With r2SCAN, we obtain for Ag3InHfO5 (P31m) a density of 7.78 g/cm³.

With r2SCAN+rVV10, we obtain for Na2S4O6·2H2O (C2) a shear modulus of 11 GPa and a Young's modulus of 29 GPa.

With r2SCAN, we obtain for Nb2V4O9 (P1) a gain of the lowest order found, collinear or not, over the try's own of 11.5 meV per magnetic atom, a gain of a non-collinear order with the crystal held of 6.1 meV per magnetic atom, a gain of a non-collinear order over the lowest collinear one of 11.5 meV per magnetic atom and a lead of the lowest order, collinear or not, over parallel spins of 236 meV per magnetic atom.

Calculations on TaFe4 (I4/mmm) with r2SCAN yield a largest atomic moment of 2.85 μB, a magnetisation of 0.00 T, a size of the spin polarisation at Fermi level of 0.00 % and a lead of parallel spins over the best other order of -8 meV per magnetic atom.

Calculations on BaV2Sb2 (Pmm2) with r2SCAN yield a volume of 28 Å³/atom.

With r2SCAN+U, we obtain for V2B2O5 (P-1) a volume of 10 Å³/atom.

Calculations on a Re3Al(1 1 0) slab (Pm-3n) with PBEsol yield a surface energy of 2.5 J/m2.

Calculations on IrO(NO3)2 (C2/c) with r2SCAN+rVV10 yield a largest atomic moment of 0.17 μB, a magnetisation of 0.00 T and a lead of parallel spins over the best other order of -17 meV per magnetic atom.

With r2SCAN+U, we obtain for Ca4NiO5 (Pmn21) a density of 3.89 g/cm³ and an energy above competing phases of 53 meV/atom.

With r2SCAN, we obtain for CoMn4FeN4 (Cmmm) a largest atomic moment of 3.40 μB, a magnetisation of 0.00 T, a size of the spin polarisation at Fermi level of 0.00 % and a lead of parallel spins over the best other order of -151 meV per magnetic atom.

Calculations on Bi2NiS4 (C2/m) with r2SCAN+rVV10 yield a volume of 22 Å³/atom.

With r2SCAN, we obtain for CuZr2N3 (R-3m) a density of 6.03 g/cm³, an energy above competing phases of 36 meV/atom and a cohesive energy of 6.31 eV/atom.

With r2SCAN, we obtain for K2Na3B3 (I4/mmm) a volume of 34 Å³/atom.

Calculations on Al2C (I41/amd) with r2SCAN yield a net magnetic moment of 0.0 μB/atom.

With r2SCAN+U, we obtain for Li2Mn2F7 (P-1) a theoretical least direct gap of 0.99 eV.

With PBEsol, we obtain for a TiIn(2 0 1) slab (P4/mmm) a surface energy of 1.6 J/m2.

Calculations on GeBPO5 (P21/c) with r2SCAN+rVV10 yield a theoretical band gap of 3.3 eV.

With r2SCAN, we obtain for Li2Fe3N3 (Cm) a shear modulus of 56 GPa and a Young's modulus of 147 GPa.

With r2SCAN, we obtain for GaCrMoTe4 (R3m) (remark: without spin-orbit coupling) a theoretical band gap of 0.1 eV.

Calculations on a Ti3MoN4(3 1 0) slab (Pm-3m) with r2SCAN yield a surface energy of 1.7 J/m2.

With r2SCAN, we obtain for BaCuTaTe4 (I222) a formation energy of -0.8 eV/atom.

With HSE06, we obtain for CsTl2Fe3O6 (P321) a theoretical least direct gap of 3.91 eV.

Calculations on Co4GeSi (Pbam) (double counting: fixed, bands: pbesol, kelvin: 600) with PBEsol+DMFT at 600 K with a fixed double counting yield a magnetic ions' share of the states at the poorer edge of the gap by DMFT, taken as 0 if there is no gap or a wide band sets it of 0.00 %.

With HSE06, we obtain for Zn3Mo2O9 (P21/m) a theoretical least direct gap of 4.58 eV.